Simulation summary

We ran AM05 on Ti3NbCo8Al4 (Pm-3m) (remark: doubtful: it includes the strain energy of another functional's geometry) and found that its mixing enthalpy with respect to Fm-3m TiCo₂Al and Fm-3m NbCo₂Al is 1.658 meV/atom.